Simulation summary

1. CsNaMgCdBi2 [Pmm2]: r2SCAN meta-GGA E_form -0.47 eV per atom
2. Hf2ZrGeO8 [P-42m]: DFT (PBEsol) E_form -3.19 eV per atom